DFT (r2SCAN) predicts that AgAu2Ca3In3 (P-62m, #189) has a formation energy per atom of -0.66 eV per atom. DFT (r2SCAN) predicts that zircon-type O4TmV has a formation energy per atom of -3.33 eV per atom. DFT (r2SCAN) gives AlB2Ir5Zr2 (P4/mbm, #127) a formation energy per atom of -0.90 eV per atom. DFT (r2SCAN) gives MoTaW2 (Imm2, #44) a formation energy per atom of -0.10 eV per atom.